DFT results

[DFT (PBE)] AlVLi2O4 (P2/m), Vac(V)^0 center, 32-atom cell, from the pure elements: formation energy = 2.18 eV